Calculated properties

r2SCAN meta-GGA gives CsPbH in R-3m a density of 5.31 g/cm³, an energy above competing phases of 76 meV/atom, a cohesive energy of 2.14 eV/atom and a states at Fermi level of 0.15 per eV per atom.